Simulation summary

wurtzite AlSb (space group P63mc) | r2SCAN+rVV10 | density 4.23 g/cm³ | cohesive energy 3.50 eV/atom [observed: AlSb (F-43m): cohesive energy 652 kJ/mol (heats of formation); AlSb (zincblende, F-43m): density 4.279 g/cm³]
CsNbTe3 (space group No. 20) | r2SCAN+rVV10 | density 5.70 g/cm³ | cohesive energy 3.81 eV/atom | states at Fermi level 0.24 per eV per atom
PdSc24Te11S24 (space group Pmmm) | HSEsol | density 3.85 g/cm³
Sc5N4 (space group No. 166) | r²SCAN | density 4.01 g/cm³ | energy above competing phases 16 meV/atom | cohesive energy 6.31 eV/atom | states at Fermi level 0.28 per eV per atom
Co16Al15B (space group P-1) | r²SCAN | density 6.34 g/cm³ | cohesive energy 4.71 eV/atom | states at Fermi level 0.204 per eV per atom
NiZn (space group No. 63) | r²SCAN | density 8.66 g/cm³ | energy above competing phases 132 meV/atom | cohesive energy 3.18 eV/atom | states at Fermi level 0.46 per eV per atom
RbRhS2 (space group R-3m) | r2SCAN+rVV10 | density 5.05 g/cm³ | energy above competing phases -50 meV/atom | cohesive energy 4.13 eV/atom
Ag5In2O6 (space group No. 162) | r²SCAN | density 7.81 g/cm³ | energy above competing phases 27 meV/atom | cohesive energy 3.57 eV/atom | states at Fermi level 0.45 per eV per atom
Zn15Sn8GeSi8P32 (space group P-4) | r2SCANh | density 4.01 g/cm³ | energy above competing phases 41 meV/atom
TaCo (space group No. 221) | r²SCAN | density 13.75 g/cm³ | cohesive energy 6.55 eV/atom | states at Fermi level 0.279 per eV per atom
SnSi23O48 (space group No. 12) | r2SCAN0 | density 4.54 g/cm³ | energy above competing phases 158 meV/atom
Te24O49 (space group No. 1) | r2SCAN+rVV10 | density 6.03 g/cm³ | energy above competing phases 39 meV/atom | cohesive energy 3.80 eV/atom